Simulation summary

At the r2SCAN shifted to the HSE06 gap level, Al4InS7 (space group Pmn2_1, no. 31) shows an a-axis refractive index at 589 nm of 2.40, a n (E ∥ b, λ = 589 nm) of 2.27 and a refractive index along the c axis at 589 nm of 2.49.
According to r2SCAN+rVV10 shifted to the HSE06 gap, C15H10Cl3NO2 (space group P-1, no. 2) has an index of refraction at 42° to the a-axis for a wavelength of 589 nm of 1.69, an index of refraction at 49° to the a-axis for a wavelength of 589 nm of 1.95 and a n (λ = 589 nm, E at 35° to c) of 2.06.
At the r2SCAN shifted to the HSE06 gap level, Ca2Pt3O8 (space group C2/m) shows a refractive index at 589 nm normal to the bc plane of 2.16, a refractive index along the c axis at 589 nm of 2.39 and a n (E ∥ b, λ = 589 nm) of 2.40.
At the r2SCAN shifted to the HSE06 gap level, AcAgF4 (space group P4/mmm, no. 123) shows a refractive index perpendicular to the c axis at 589 nm of 1.59 and a refractive index along the c axis at 589 nm of 1.58.
According to r2SCAN shifted to the HSE06 gap, O3RhSc (space group Cmcm, no. 63) has an a-axis refractive index at 589 nm of 2.68, a n (E ∥ b, λ = 589 nm) of 2.67 and a refractive index along the c axis at 589 nm of 2.57.
At the r2SCAN+rVV10 shifted to the HSE06 gap level, BrCl6RuTl (space group P1, no. 1) shows a refractive index at 589 nm nearly normal to the ac plane of 2.05, a n (λ = 589 nm, E at 31° to c) of 2.11 and an index of refraction at 8° to the a-axis for a wavelength of 589 nm of 2.74.
According to r2SCAN shifted to the HSE06 gap, AmOS (space group Cmce, no. 64) has an a-axis refractive index at 589 nm of 3.68, a n (E ∥ b, λ = 589 nm) of 3.32 and a refractive index along the c axis at 589 nm of 3.67.
At the r2SCAN+rVV10 shifted to the HSE06 gap level, Cs2Cd3SiAs4 (space group C222) shows an a-axis refractive index at 589 nm of 4.01, a n (E ∥ b, λ = 589 nm) of 3.06 and a refractive index along the c axis at 589 nm of 3.95.
At the r2SCAN+rVV10 shifted to the HSE06 gap level, GaHSSi2 (space group R3m, no. 160) shows a refractive index perpendicular to the c axis at 589 nm of 2.88 and a refractive index along the c axis at 589 nm of 2.58.
According to r2SCAN+U shifted to the HSE06 gap, KO7P2V (space group P2_1/c, no. 14) has an index of refraction at 9° to the a-axis for a wavelength of 589 nm of 1.63, a n (E ∥ b, λ = 589 nm) of 1.67 and a refractive index (589 nm, nearly ⊥ ab plane) of 1.69.
At the r2SCAN+rVV10 shifted to the HSE06 gap level, CaSeO3·6H2O (space group R3, no. 146) shows a refractive index perpendicular to the c axis at 589 nm of 1.59 and a refractive index along the c axis at 589 nm of 1.52.
According to r2SCAN shifted to the HSE06 gap, CdCuO4Sn (space group Imma, no. 74) has an a-axis refractive index at 589 nm of 2.14, a n (E ∥ b, λ = 589 nm) of 2.13 and a refractive index along the c axis at 589 nm of 2.04.
According to r2SCAN shifted to the HSE06 gap, Be2Cs3H8Na (space group P-3m1, no. 164) has a refractive index perpendicular to the c axis at 589 nm of 1.75 and a refractive index along the c axis at 589 nm of 1.72.
According to r2SCAN shifted to the HSE06 gap, Cr3GaMg2S8 (space group R-3m, no. 166) has a refractive index perpendicular to the c axis at 589 nm of 2.91 and a refractive index along the c axis at 589 nm of 2.87.
At the r2SCAN shifted to the HSE06 gap + SOC level, F7PPb (space group P-1, no. 2) shows a refractive index at 589 nm in a direction 23° from the b axis of 1.59, a n (λ = 589 nm, E at 49° to c) of 1.62 and an index of refraction at 17° to the a-axis for a wavelength of 589 nm of 1.64.
According to r2SCAN shifted to the HSE06 gap, scheelite-type yttrium orthoarsenate has a refractive index perpendicular to the c axis at 589 nm of 1.90 and a refractive index along the c axis at 589 nm of 1.87.
According to r2SCAN+rVV10 shifted to the HSE06 gap, C9H13NO6S (space group P2_1, no. 4) has a n (E ∥ b, λ = 589 nm) of 1.58, a refractive index nearly perpendicular to (100) at a wavelength of 589 nm of 1.70 and a n (λ = 589 nm, E at 3° to c) of 1.80.
According to r2SCAN shifted to the HSE06 gap, P2RhSi3 (space group P1, no. 1) has a n (λ = 589 nm, E at 26° to c) of 4.30, an index of refraction at 20° to the a-axis for a wavelength of 589 nm of 4.57 and a refractive index at 589 nm in a direction 20° from the b axis of 4.90.
According to r2SCAN shifted to the HSE06 gap, Pr2Mn3Sb4S12 (space group P-1) has a n (λ = 589 nm, E at 19° to c) of 3.27, a refractive index at 589 nm in a direction 50° from the b axis of 3.46 and an index of refraction at 41° to the a-axis for a wavelength of 589 nm of 3.71.
At the r2SCAN+U shifted to the HSE06 gap level, Ca4MnO5 (space group I4/m, no. 87) shows a refractive index perpendicular to the c axis at 589 nm of 1.90 and a refractive index along the c axis at 589 nm of 1.91.
According to r2SCAN shifted to the HSE06 gap + SOC, ZnAl2Te4 (space group I-4) has a refractive index perpendicular to the c axis at 589 nm of 2.98 and a refractive index along the c axis at 589 nm of 2.99.
At the r2SCAN shifted to the HSE06 gap level, CaH8MgZn2 (space group P-3, no. 147) shows a refractive index perpendicular to the c axis at 589 nm of 2.02 and a refractive index along the c axis at 589 nm of 1.98.
At the r2SCAN shifted to the HSE06 gap level, Bi2O8PuY (space group C2/m, no. 12) shows an index of refraction at 43° to the a-axis for a wavelength of 589 nm of 2.42, a n (λ = 589 nm, E at 41° to c) of 2.63 and a n (E ∥ b, λ = 589 nm) of 2.93.
According to r2SCAN+U shifted to the HSE06 gap, Ca5Mn8O24Sr3 (space group P4/mmm, no. 123) has a refractive index perpendicular to the c axis at 589 nm of 2.97 and a refractive index along the c axis at 589 nm of 2.95.